NaICl₆ [#148]; DFT (r2SCAN); volume per atom 28.0 Å3/atom
CaZnSn [P63mc], at 1.5 GPa; hybrid DFT (HSE06); lowest optical phonon frequency at Γ (imaginary shown as negative) 92.77 cm⁻¹